| Formula | Case | Method | Remark | Result |
|---|---|---|---|---|
| clean m-HfO2(-111) | C atom (bonded to 2 H, O and C; one of 4 alike) of intact adsorbed Si(OEt)4, θ = 0.76 nm⁻² | r2SCAN ΔSCF on r2SCAN+rVV10 geometries | its lab check passed, but had no case like this | C 1s binding energy (referenced to the vacuum level of the adsorbate-free surface, calibrated to one measured line) 291.84 eV |
| the reaction AlH3(N(CH3)3)* → AlH3* + N(CH3)3* on Mo(110) precovered with 2.9 (CH3)3CN per nm² | 1.75 nm² cell | optB88-vdW//rev-vdW-DF2 | the same calculation in rev-vdW-DF2 missed its lab check on clean surfaces' barriers; only an estimate, as no saddle converged | ETS − E(gas-phase reactant) -1.35 eV |